Simulation summary

With PBEsol on rescaled r²SCAN geometries, we obtain for a freestanding 1.16-nm-thick (111)-oriented thin film of tantalum(IV) carbide [Fm3̄m] (9-atomic-layer slab with two Ta-terminated surfaces) (remark: this method missed its lab check on elements' work functions) a work function Φ of 4.81 eV.